WPd12 (Im-3) by hybrid DFT (HSE06) => mean density of states in a window of roughly ±0.4 eV centred on E_F 0.694 states/eV per atom
YbCuAl2 (#12) by DFT (r2SCAN) (remark: doubtful: two programs disagree under PBEsol) => mean density of states in a window of roughly ±0.4 eV centred on E_F 2.544 states/eV per atom
Sc3ZrGe2C2 (#156), Hf dopant on a Zr site, substituted fraction x = 1/4 by DFT (r2SCAN) => mean density of states in a window of roughly ±0.4 eV centred on E_F 0.262 states/eV per atom
Hf6NbC7 (R-3m), neutral C interstitial, 42-atom cell by DFT (r2SCAN) => mean density of states in a window of roughly ±0.4 eV centred on E_F 0.190 states/eV per atom
W3O8 (P2/c), Ta substituting for W (site 1 of 2), 1 in 12 by hybrid DFT (HSE06) (remark: doubtful: the cell isn't fully relaxed) => mean density of states in a window of roughly ±0.4 eV centred on E_F 0.176 states/eV per atom
ordered W0.25Mo0.75S0.5Te1.5 (#6), Nb dopant on a Mo site (site 3 of 3), substituted fraction x = 1/6 by rVV10 => mean density of states in a window of roughly ±0.4 eV centred on E_F 0.358 states/eV per atom
CoAuSn2 (#164), Cu dopant on an Au site, dopant: Cu, 25% by optB86b-vdW => mean density of states in a window of roughly ±0.4 eV centred on E_F 0.622 states/eV per atom
EuHgSnS4 (Ama2) by hybrid DFT (HSE06) => mean density of states in a window of roughly ±0.4 eV centred on E_F 0.002 states/eV per atom, max. atomic spin moment m_s 6.959 μ_B
Sc5Fe2Cu (#69) by DFT-PBEsol => mean density of states in a window of roughly ±0.4 eV centred on E_F 1.116 states/eV per atom
Ti2GaN (P63/mmc), In substituting for Ga, 1 in 8 by DFT (LDA) => mean density of states in a window of roughly ±0.4 eV centred on E_F 0.448 states/eV per atom
Be12Pd (#139), neutral H interstitial, supercell size: 52 atoms by r2SCAN+SOC => mean density of states in a window of roughly ±0.4 eV centred on E_F 0.144 states/eV per atom
MoSi2-type Ti2Pd (I4/mmm), La substituting for Ti, 1 in 18 by DFT (r2SCAN) => mean density of states in a window of roughly ±0.4 eV centred on E_F 0.766 states/eV per atom
ordered Cs0.5K0.5InPb (#99) by hybrid DFT (HSE06) (remark: doubtful) => mean density of states in a window of roughly ±0.4 eV centred on E_F 0.163 states/eV per atom
Y4GaN3 (#194), neutral vacant Y site (6-fold site), supercell size: 48 atoms by DFT-PBEsol (remark: doubtful) => mean density of states in a window of roughly ±0.4 eV centred on E_F 0.324 states/eV per atom
Zr6FeAs2 (#189) by mBEEF => mean density of states in a window of roughly ±0.4 eV centred on E_F 0.874 states/eV per atom
Y5Ge3 (#193), Sc dopant on a Ge site, dopant: Sc, 16.7% by DFT (r2SCAN) => mean density of states in a window of roughly ±0.4 eV centred on E_F 0.795 states/eV per atom
PtNi3CuAl3 (P4mm), Fe substituting for Pt, 1 in 4 by rev-vdW-DF2 => mean density of states in a window of roughly ±0.4 eV centred on E_F 0.491 states/eV per atom, degree of spin polarisation around E_F -14.81 %, net spin magnetization integrated over the cell 2.207 μ_B, max. atomic spin moment m_s 2.223 μ_B
ordered NbW0.5Mo0.5 (#123), neutral Mo-on-Nb antisite defect, supercell size: 32 atoms by HSE03 => mean density of states in a window of roughly ±0.4 eV centred on E_F 0.583 states/eV per atom
AgCuAl3 (P-3m1) by hybrid DFT (HSE06) => mean density of states in a window of roughly ±0.4 eV centred on E_F 0.242 states/eV per atom
Sc6In2O (#225), neutral vacant O site, supercell size: 36 atoms by hybrid DFT (HSE06) => mean density of states in a window of roughly ±0.4 eV centred on E_F 0.881 states/eV per atom
PtAl4Si (#123), Bi dopant on a Si site, substituted fraction x = 1/4 by DFT (r2SCAN) => mean density of states in a window of roughly ±0.4 eV centred on E_F 0.268 states/eV per atom
SrCo3Rh2P2 (#8) by DFT (r2SCAN) => mean density of states in a window of roughly ±0.4 eV centred on E_F 0.875 states/eV per atom, Voigt–Reuss–Hill shear modulus 75.57 GPa, Hill Young's modulus E_H 193.8 GPa, mixing enthalpy with respect to Immm SrRh5P2 and Immm SrCo5P2 9.884 meV atom⁻¹, ν_VRH 0.282, longitudinal sound velocity v_l (polycrystalline) 5.676 km/s
BaSr2Mg (#12), neutral Sr-on-Ba antisite defect, supercell size: 32 atoms by r2SCAN+SOC => mean density of states in a window of roughly ±0.4 eV centred on E_F 1.104 states/eV per atom
RuSn2 (#140) by rSCAN => mean density of states in a window of roughly ±0.4 eV centred on E_F 0.624 states/eV per atom
Zr3Ti2Pt3 (P63/mcm), neutral Pt vacancy, 32-atom cell by DFT (r2SCAN) => mean density of states in a window of roughly ±0.4 eV centred on E_F 0.983 states/eV per atom
Cu3AsSe4 (P-43m) by LDA (VWN) => mean density of states in a window of roughly ±0.4 eV centred on E_F 0.479 states/eV per atom
SnTiNb2S8 (#8) by DFT (LDA) => mean density of states in a window of roughly ±0.4 eV centred on E_F 0.390 states/eV per atom
CrIrGa2 (#225), Ru dopant on an Ir site, substituted fraction x = 1/8 by DFT-PBEsol => mean density of states in a window of roughly ±0.4 eV centred on E_F 0.508 states/eV per atom, degree of spin polarisation around E_F -26.48 %, net spin magnetization integrated over the cell 23.38 μ_B, max. atomic spin moment m_s 2.805 μ_B
YCo9Si2 (#141) by DFT (r2SCAN) => mean density of states in a window of roughly ±0.4 eV centred on E_F 0.949 states/eV per atom, degree of spin polarisation around E_F -54.37 %, max. atomic spin moment m_s 1.404 μ_B
Y3MnAl3Si2 (#189), Sc dopant on an Y site, substituted fraction x = 1/9 by DFT (r2SCAN) (remark: not the ground state) => mean density of states in a window of roughly ±0.4 eV centred on E_F 0.411 states/eV per atom, degree of spin polarisation around E_F -21.04 %, net spin magnetization integrated over the cell 6.787 μ_B, max. atomic spin moment m_s 2.867 μ_B
Y3Si4 (#63), Ga dopant on a Si site (next to 3 Si and 6 Y), dopant: Ga, 6.25% by DFT (LDA) => mean density of states in a window of roughly ±0.4 eV centred on E_F 0.433 states/eV per atom
Pt5ZnAs (#123) by rMS-RPBEl => mean density of states in a window of roughly ±0.4 eV centred on E_F 0.456 states/eV per atom